Computed values

When interstitial He in As6Ca4Ir7 in #229 is calculated with DFT-r2SCAN (remark: in a cell of 17 atoms), the He–host binding energy for a single guest atom is -2.22 eV and the volume change on inserting one He atom is 8.9 Å^3.
When interstitial He in HfTa2ZnC2 in P63/mmc is calculated with DFT-r2SCAN, the He–host binding energy for a single guest atom is -1.77 eV, the volume change on inserting one He atom is 6.5 Å^3 and the net spin moment change of the simulation cell after inserting one helium atom is 0.00 μB.
We ran DFT-r2SCAN on interstitial He in N11Ta4Zr4 in #2 (remark: in a cell of 19 atoms) and found that its He–host binding energy for a single guest atom is -0.24 eV and its volume change on inserting one He atom is 1.5 Å^3.
We ran DFT-r2SCAN on interstitial He in ScSnO2 in R-3m and found that its He–host binding energy for a single guest atom is -1.61 eV, its volume change on inserting one He atom is 6.9 Å^3 and its net spin moment change of the simulation cell after inserting one helium atom is 0.00 μB.
When interstitial He in GaHf3N in #63 is calculated with DFT-r2SCAN, the He–host binding energy for a single guest atom is -2.99 eV, the volume change on inserting one He atom is 5.1 Å^3 and the net spin moment change of the simulation cell after inserting one helium atom is 0.00 μB.
When interstitial He in Al2F6KO6RbTa2 in #8 is calculated with DFT-r2SCAN (remark: in a cell of 18 atoms), the He–host binding energy for a single guest atom is -0.17 eV and the volume change on inserting one He atom is 3.1 Å^3.
When interstitial He in GaN3Sc4 in #194 is calculated with DFT-r2SCAN, the He–host binding energy for a single guest atom is -1.58 eV, the volume change on inserting one He atom is 4.3 Å^3 and the net spin moment change of the simulation cell after inserting one helium atom is 0.00 μB.
We ran DFT-r2SCAN on interstitial He in Na3TaO4 in Pmn21 (remark: in a cell of 16 atoms) and found that its He–host binding energy for a single guest atom is -0.26 eV and its volume change on inserting one He atom is 3.4 Å^3.
When interstitial He in C4Sc4Ta in #166 is calculated with DFT-r2SCAN, the He–host binding energy for a single guest atom is -0.79 eV, the volume change on inserting one He atom is -0.2 Å^3 and the net spin moment change of the simulation cell after inserting one helium atom is 0.90 μB.
When interstitial He in Hf4KN9Nb2 in #12 is calculated with revTPSS (remark: in a cell of 16 atoms), the He–host binding energy for a single guest atom is -0.06 eV and the volume change on inserting one He atom is 2.1 Å^3.
When interstitial He in Ti9Si2C6 in P-31m is calculated with DFT-r2SCAN (remark: in a cell of 17 atoms), the He–host binding energy for a single guest atom is -1.14 eV and the volume change on inserting one He atom is 4.1 Å^3.
We ran DFT-r2SCAN on interstitial He in CaPa2HfO8 in P-42m (remark: in a cell of 24 atoms) and found that its He–host binding energy for a single guest atom is -0.86 eV and its volume change on inserting one He atom is 3.0 Å^3.
When interstitial He in Y4Sc3S8 in C2/m is calculated with DFT-r2SCAN, the He–host binding energy for a single guest atom is -0.31 eV, the volume change on inserting one He atom is 2.5 Å^3 and the net spin moment change of the simulation cell after inserting one helium atom is 0.00 μB.
When interstitial He in C2LuO4Ti4 in #10 is calculated with DFT-r2SCAN, the He–host binding energy for a single guest atom is -0.57 eV, the volume change on inserting one He atom is 2.0 Å^3 and the net spin moment change of the simulation cell after inserting one helium atom is 0.00 μB.
When interstitial He in Al5Ir2Ni5Si3 in #160 is calculated with DFT-r2SCAN, the He–host binding energy for a single guest atom is -1.45 eV, the volume change on inserting one He atom is 2.8 Å^3 and the net spin moment change of the simulation cell after inserting one helium atom is 0.00 μB.
We ran DFT-r2SCAN on interstitial He in CSn2Zr6 in #14 and found that its He–host binding energy for a single guest atom is -1.67 eV, its volume change on inserting one He atom is 4.4 Å^3 and its net spin moment change of the simulation cell after inserting one helium atom is 0.00 μB.